Formula, Space group, System, Theory, Remark, Result
gas-phase adduct of CuI with CH₃OH preceding oxidative addition to form CuH(CH₃O)I, -, S = 0, PBE0-D3(BJ)//ωB97X-D3(BJ), not checked against measurements, relative enthalpy ΔH at 298 K (isolated reactants taken as zero) -103.6 kJ mol⁻¹
"hydroxylated α-cristobalite SiO₂(101) (single silanols, 4.9 OH/nm²)", -, "band of the Si-O stretch of O bonded to Hf and Si (mixed with the bend of OH bonded to Hf and Si; one mode per cell) at the reacting site after the step O-HfCl3* + Me2NNH2 → O-HfCl2(NHNMe2)* + HCl (earlier: HfCl4 binds at O-H and loses Cl as HCl), supercell cross-section 1.6 nm²", PBEsol, not checked against measurements; the product may have lower forms, per-cell infrared absorption intensity for light polarized normal to the surface 260 km/mol
(1̄11)-oriented monoclinic HfO₂ after surface hydroxylation (2.3 × 10¹⁴ terminal and 2.3 × 10¹⁴ bridging OH groups/cm²), -, "C atom (in C8H10O2Ru; bonded to 3 H and C; one of 2 alike) of the adsorbed product of the step Ru(dmbd)(CO)3 → Ru(dmbd)(CO)2* + CO (dmbd = 2,3-dimethylbutadiene), coverage 0.76 × 10¹⁴ cm⁻²", HSE06 ΔSCF on r2SCAN+rVV10 geometries, not checked against measurements; the product may have lower forms, core-level C 1s binding-energy shift (relative to C bonded to 3 H and C in gaseous Ru(dmbd)(CO)3) -1.13 eV
hydroxylated monoclinic ZrO₂ (1̄11) facet with 4.5 μ-OH groups per nm², -, "Cl atom (in Cl4Ta; bonded to Ta; accepting an H bond from O) of the adsorbed product of the step O-H* + TaCl5 → O-TaCl4* + HCl, coverage 0.75 × 10¹⁴ cm⁻²", PBEsol ΔSCF on r2SCAN+rVV10 geometries, "its lab check passed, but had no case like this; the product may have lower forms", "Cl 2p3/2 binding energy (referenced to the vacuum level of the adsorbate-free surface, calibrated to one measured line) 203.57 eV"
wurtzite GaN, -, "fluorine-zinc pair (FN–ZnGa), minimum-energy configuration at every charge state", HSE06, not checked against measurements, "lowest of the three principal elastic dipole components, charge +1, Fermi level pinned to the VBM (positive = lattice dilation) 6.3 eV; intermediate principal double-force moment of the defect (elastic dipole, positive = expansive), charge +1, Fermi level at the top of the valence band 9.3 eV; elastic dipole tensor, max. principal value (q = +1, E_F at VBM, > 0 for expansion) 9.3 eV"
a 3-atom Co cluster on bare AlN(10-10), -, unreacted with the surface, r2SCAN+rVV10, this method missed its lab check, relative energy of the upright or heaped isomer with respect to the flat-lying isomer 1.36 eV
In₂O₃, "Ia3̄, no. 206", "C-type structure, uniaxial tensile stress along [110]", RPBE, not checked against measurements; earlier instabilities weren't tested, engineering tensile strain at peak stress 13.8 %
"V_O complex with 2 N replacing 2 neighboring O, near the a-Al₂O₃/a-InGa₃Zn₂O₈ interface", -, "z = 0.3 Å into amorphous InGa₃Zn₂O₈, with z = 0 at interface 1", TASK, one site in one model; shallow levels aren't counted; involves a charge at which two N have bonded as N2 or its anion; the defect moves or rebonds away from this site; includes a wider rearrangement of the stack, stable charge state at the VBM of amorphous InGa₃Zn₂O₈ 6 e